Simulation summary

With LAK on r2SCAN geometries, we obtain for a Zn atom (bonded to 5 O; 2.80 Å from the defect) at interstitial H (charge -1; as a hydroxyl; nearest metals Ga at 2.6 Å, Zn at 2.6 Å, Zn at 2.8 Å, In at 2.9 Å and In at 3.1 Å) in am-InGaZnO4 (remark: such values missed their lab check; a learned potential made the glass; metals trap two of the electrons, and in HSE06 such forms are almost never as stable as charge +1) a C_Q(⁶⁷Zn) of -22.4 MHz.
Calculations on the band of the symmetric C-H stretch of CH3 bonded to N (2 modes per cell) at the reacting site after the step O-Hf(C5H5)(NMe2)2* → O-HfH(C5H5)(NMe2)* + MeN=CH2 (earlier: HfCp(NMe2)3 binds at O-H and loses NMe2 as HNMe2) on α-cristobalite SiO2(101) slab bearing 4.9 single silanols (≡Si-OH) per square nanometer of surface (supercell cross-section 1.6 nm²) with rev-vdW-DF2 (remark: such values missed their lab check in r2SCAN+rVV10; the product may have lower forms) yield an intensity-weighted mean harmonic frequency of 2880 1/cm.